Formula	Space group	Theory	Magnetization M [μB per atom]
ScFe2C2	Fddd	r2SCAN	0.10
Nb$_6$Ti$_2$Zr	C2/m, No. 12	r2SCAN	0.00
VAu6In	P4/mmm	r2SCAN	0.00
GaNb$_6$Sn	Pm-3, No. 200	r2SCAN	0.21